First-principles data

HfTiZr2O8 (space group I-42m), Nb substituting for Hf, 1 in 5 | r2SCAN meta-GGA | total spin moment per cell 1 μ_B
B1 magnesia, neutral magnesium vacancy (V_Mg), supercell size: 32 atoms | AM05 (remark: doubtful: the moment doesn't fit the electron count, so bands are partly filled on this k-mesh) | total spin moment per cell 1.841 μ_B | maximum local spin moment 0.179 μ_B
Cd2SeTe (space group R3m), Bi substituting for Se, 1 in 7 | r2SCAN meta-GGA | total spin moment per cell 1 μ_B | maximum local spin moment 0.377 μ_B
Li2CuMoWO8 (space group P1), neutral Li vacancy (site 2 of 2), 26-atom cell | r2SCAN meta-GGA | total spin moment per cell 3 μ_B | maximum local spin moment 0.925 μ_B
NaTlO₂ (space group R-3m, no. 166), nitrogen dopant on an oxygen site (N_O), substituted fraction x = 1/14 | DFT (PBE) | total spin moment per cell 0.999 μ_B | maximum local spin moment 0.465 μ_B
ordered W₀.₅Mo₀.₅O₂ (space group P-6m2, no. 187), neutral tungsten vacancy (V_W), supercell size: 24 atoms | PBE+D3(BJ) | total spin moment per cell 0.088 μ_B | maximum local spin moment 0.018 μ_B
ZnSiN2 (space group P3m1), Ag substituting for Zn, 11.1% Ag | PBE+D3+U (remark: doubtful: the moment doesn't fit the electron count, so bands are partly filled on this k-mesh) | total spin moment per cell 0.780 μ_B | maximum local spin moment 0.101 μ_B
Ga4PAs3 (space group Amm2), neutral P interstitial, 32-atom cell | PBE+D3 (remark: doubtful) | total spin moment per cell 0.333 μ_B | maximum local spin moment 0.110 μ_B
ordered In₀.₅Ga₀.₅Te, lead dopant on a gallium site (Pb_Ga) in a sheet, substituted fraction x = 1/9 | PBEsol+D3 (remark: doubtful) | total spin moment per cell 0.499 μ_B | maximum local spin moment 0.094 μ_B
stishovite (SiO2) (space group P42/mnm), N substituting for O, under -3.6% of biaxial strain in the (001) plane, 1 in 16 | DFT-LDA | total spin moment per cell 1 μ_B | maximum local spin moment 0.283 μ_B
β-silicon nitride (space group P6₃/m, no. 176), carbon dopant on a nitrogen site (C_N) (site 1 of 2), substituted fraction x = 1/16 | DFT (PBE) | total spin moment per cell 1 μ_B | maximum local spin moment 0.359 μ_B
LaAlO3 (space group Cmcm), neutral Al vacancy (site 1 of 2), 30-atom cell | DFT (PBEsol) | total spin moment per cell 3 μ_B | maximum local spin moment 0.620 μ_B